Computed values

Within r2SCAN+rVV10, a Ga adatom on Ir(100) is found to have a nearest Ir neighbor distance in the transition-state geometry of the most favorable hop of 2.46 Å, a vertical distance above the clean surface's outermost atom at the saddle of the minimum-barrier hop of 2.06 Å, a q_Bader at the saddle point of the easiest hop of 0.51 e and an absolute Hirshfeld spin moment of the adatom at the saddle point of the easiest hop of 0.00 μ_B.